[r²SCAN] α-Al2O3 in R-3c, indium on the aluminum site: dNN(In–O) at q = 0 = 2.01 Å, In off-site displacement, q = 0 = 0.16 Å, dNN(In–O) at q = -2 = 2.16 Å, In off-site displacement, q = -2 = 0.56 Å
[r²SCAN] tetragonal HfSiO4 in I41/amd, indium on the hafnium site: dNN(In–O) at q = 0 = 2.12 Å, In off-site displacement, q = 0 = 0.12 Å, dNN(In–O) at q = -1 = 2.15 Å, In off-site displacement, q = -1 = 0.00 Å
[HSE06] rhombohedral Pb2ZrTiO6 in R3m, indium on the zirconium site (remark: this charge state isn't settled): dNN(In–O) at q = +3 = 2.09 Å, In off-site displacement, q = +3 = 0.22 Å, dNN(In–O) at q = -1 = 2.09 Å, In off-site displacement, q = -1 = 0.07 Å
[DD-RSH-CAM] ferroelectric LiTaO3 in R3c, indium on the tantalum site: dNN(In–O) at q = +4 = 1.98 Å, In off-site displacement, q = +4 = 0.53 Å, dNN(In–O) at q = +3 = 2.00 Å, In off-site displacement, q = +3 = 0.40 Å, dNN(In–O) at q = -1 = 2.07 Å, In off-site displacement, q = -1 = 0.13 Å
[r²SCAN] cubic Dy2O3 in Ia-3, indium on the dysprosium site, site 8a, first coordination shell 6 × O, average site–O distance 2.28 Å: dNN(In–O) at q = 0 = 2.23 Å, In off-site displacement, q = 0 = 0.00 Å, dNN(In–O) at q = -2 = 2.57 Å, In off-site displacement, q = -2 = 0.33 Å
[HSE06] wurtzite BeO in P63mc, indium on the beryllium site: dNN(In–O) at q = -3 = 2.19 Å, In off-site displacement, q = -3 = 0.23 Å
[HSE06] HfZrO4 in P-1, In on Zr's site, an ordered alloy: dNN(In–O) at q = +2 = 2.07 Å, In off-site displacement, q = +2 = 0.29 Å, dNN(In–O) at q = +1 = 2.09 Å, In off-site displacement, q = +1 = 0.22 Å, dNN(In–O) at q = -1 = 2.11 Å, In off-site displacement, q = -1 = 0.04 Å
[DD-RSH-CAM] ferroelectric LiNbO3 in R3c, In on Nb's site: dNN(In–O) at q = -3 = 2.07 Å, In off-site displacement, q = -3 = 0.06 Å
[r²SCAN] cubic Y2O3 in Ia-3, indium on the yttrium site, site 8a, first coordination shell 6 × O, average site–O distance 2.28 Å (remark: this charge state isn't settled): dNN(In–O) at q = +1 = 2.18 Å, In off-site displacement, q = +1 = 0.10 Å
[r²SCAN] rhombohedral BaTiO3, indium on the barium site: dNN(In–O) at q = +1 = 2.16 Å, In off-site displacement, q = +1 = 0.73 Å, dNN(In–O) at q = 0 = 2.28 Å, In off-site displacement, q = 0 = 0.51 Å
[DD-RSH-CAM] beta-Ga2O3, indium on the gallium site, at the 4i position with 6 O nearest neighbours at 2.00 Å on average (remark: this charge state isn't settled): dNN(In–O) at q = +2 = 2.02 Å, In off-site displacement, q = +2 = 0.30 Å, dNN(In–O) at q = +1 = 2.07 Å, In off-site displacement, q = +1 = 0.06 Å, dNN(In–O) at q = 0 = 2.07 Å, In off-site displacement, q = 0 = 0.03 Å
[r²SCAN] MgAl2O4 spinel in Fd-3m, In on Al's site (remark: this charge state isn't settled): dNN(In–O) at q = +1 = 2.08 Å, In off-site displacement, q = +1 = 0.02 Å
[r²SCAN] B-Ta2O5 in C2/c, indium on the tantalum site: dNN(In–O) at q = 0 = 2.00 Å, In off-site displacement, q = 0 = 0.28 Å, dNN(In–O) at q = -1 = 2.07 Å, In off-site displacement, q = -1 = 0.08 Å, dNN(In–O) at q = -2 = 2.04 Å, In off-site displacement, q = -2 = 0.04 Å
[DD-RSH-CAM] inverse spinel Zn2SnO4 in P4122, indium on the zinc site, site 4a, first coordination shell 6 × O, average site–O distance 2.13 Å: dNN(In–O) at q = +1 = 2.10 Å, In off-site displacement, q = +1 = 0.02 Å
[r²SCAN] tausonite (SrTiO3), indium on the titanium site (remark: this charge state isn't settled): dNN(In–O) at q = 0 = 2.08 Å, In off-site displacement, q = 0 = 0.03 Å
[r²SCAN] ceria (CeO2) in Fm-3m, In on Ce's site (remark: this charge state isn't settled): dNN(In–O) at q = +3 = 2.15 Å, In off-site displacement, q = +3 = 0.47 Å